HSE06 on r2SCAN geometries gives an O atom (bonded to 1 Ga and 2 Zn; to 1 In, 1 Ga and 2 Zn without the defect; 2.25 Å from the defect) at interstitial H (charge -1; as a hydroxyl; nearest metals Zn at 2.4 Å, Ga at 2.6 Å, In at 2.6 Å, In at 2.9 Å and Zn at 3.2 Å) in InGaZnO4 in the amorphous phase (remark: such values missed their lab check; a learned potential made the glass; it may ionize in a larger cell; metals trap two of the electrons, and in HSE06 such forms are almost never as stable as charge +1; includes a lasting rearrangement of the glass) a quadrupole coupling C_Q of ¹⁷O of 3.64 MHz.